DFT results

| Crystal | Space group | System | Method | Result | experiment |
|---|---|---|---|---|---|
| brookite TiO2 | Pbca, orthorhombic | - | r²SCANh, of the electrons alone, at long wavelengths | birefringence δ 0.101; index of refraction 2.424 | size of the birefringence 0.117 (brookite, single crystal, at 589 nm), refractive index 2.7 (brookite) |
| ScY3O6 | Ia-3, cubic | temperature: 300, grain: 20 | Boltzmann equation in PET-MAD, on a structure that the potential relaxed and DFT didn't | isotropic average of the lattice thermal conductivity κl at 300 K from MLP-based BTE calculations 8.21 W/m-K; largest principal value of the lattice thermal conductivity tensor at 300 K (machine learning interatomic potential, phonon BTE) 8.21 W/m-K; phonon thermal conductivity κph in the direction where it is lowest, from the Boltzmann equation with an ML potential at 300 K 8.21 W/m-K; lattice thermal conductivity anisotropy ratio κ_max/κ_min at 300 K (BTE, machine-learned potential) 1.00; orientation-averaged phonon thermal conductivity at 300 K excluding phonon-isotope scattering (BTE with MLIP force constants) 8.21 W/m-K; average fractional linewidth Γ/ω at T = 300 K from the phonon BTE with an ML potential 1.80 % | - |